Calculated properties

compound	space group	case	functional	result
ScGe2SbS5	P3m1	isolated sheet, 2-layer	rVV10	mean nearest-neighbour distance 2.674 Å; vertical distance between the top and bottom atoms 28.16 Å; average interlayer distance d 15.53 Å
LaGeSi(1 0 0) surface	I-4m2	4.3 Å thick	GGA-PBE	mean nearest-neighbour distance 2.668 Å; film thickness (nucleus to nucleus) 2.939 Å; minimum interatomic distance 2.447 Å
Ge2SbAlSe5	P3m1	isolated sheet, 2-layer	rev-vdW-DF2	mean nearest-neighbour distance 2.729 Å; vertical distance between the top and bottom atoms 28.99 Å; average interlayer distance d 15.95 Å
MoNi(1 0 1) surface	P4/mmm	10.7 Å thick	GGA-PBEsol	mean nearest-neighbour distance 2.560 Å; film thickness (nucleus to nucleus) 8.466 Å; minimum interatomic distance 2.546 Å
Al4Ga2Se5S	-	isolated sheet	GGA-PBEsol	mean nearest-neighbour distance 2.399 Å; vertical distance between the top and bottom atoms 4.923 Å; a-axis length 6.415 Å; lattice parameter b 6.415 Å; Al–neighbour distance averaged over the 4 closest atoms 2.446 Å; Ga–neighbour distance averaged over the 4 closest atoms 2.487 Å
Zr3CN2(10-10) surface	P-3m1	5.7 Å thick	GGA-PBE	mean nearest-neighbour distance 2.093 Å; film thickness (nucleus to nucleus) 4.252 Å; minimum interatomic distance 2.043 Å
Al2InGaTe3Se	Immm	(010) surface, 14.6 Å film	r2SCAN meta-GGA	mean nearest-neighbour distance 2.830 Å; film thickness (nucleus to nucleus) 12.11 Å; minimum interatomic distance 2.626 Å
zinc blende InP(1 1 0) surface	-	6.2 Å thick	GGA-PBEsol	mean nearest-neighbour distance 2.526 Å; film thickness (nucleus to nucleus) 4.613 Å; minimum interatomic distance 2.509 Å
Hf3TiS8	P2/m	isolated sheet, 1L nanosheet	r2SCAN+D3(BJ)	mean nearest-neighbour distance 2.483 Å; vertical distance between the top and bottom atoms 2.901 Å; a-axis length 6.190 Å; lattice parameter b 7.162 Å
Hf2ZrCN2(1 1 0) surface	I4mm	4.5 Å thick	r2SCAN meta-GGA	mean nearest-neighbour distance 2.199 Å; film thickness (nucleus to nucleus) 2.411 Å; minimum interatomic distance 2.108 Å
Al2TeSe	R3m	isolated sheet, 1L nanosheet	PBE+D3(BJ)	mean nearest-neighbour distance 2.551 Å; vertical distance between the top and bottom atoms 5.023 Å; a-axis length 3.901 Å
HfVSi4	Amm2	(010) surface, 7.1 Å film	GGA-PBE	mean nearest-neighbour distance 2.481 Å; film thickness (nucleus to nucleus) 6.033 Å; minimum interatomic distance 2.365 Å
Bi2Sb4Se6Te3	C2/m	isolated sheet, 1L nanosheet	PBE+D3(BJ)	mean nearest-neighbour distance 2.868 Å; vertical distance between the top and bottom atoms 7.291 Å; a-axis length 4.117 Å; lattice parameter b 21.43 Å
TaReSi4	C2/m	(110) surface, 9.0 Å film	GGA-PBE	mean nearest-neighbour distance 2.543 Å; film thickness (nucleus to nucleus) 7.770 Å; minimum interatomic distance 2.509 Å
PtCdPb(1 0 0) surface	P4/nmm	14.2 Å thick	GGA-PBE	mean nearest-neighbour distance 2.779 Å; film thickness (nucleus to nucleus) 12.44 Å; minimum interatomic distance 2.695 Å
CdPbSSe	R3m	(11-20) surface, 6.1 Å film	GGA-PBEsol	mean nearest-neighbour distance 2.596 Å; film thickness (nucleus to nucleus) 4.857 Å; minimum interatomic distance 2.480 Å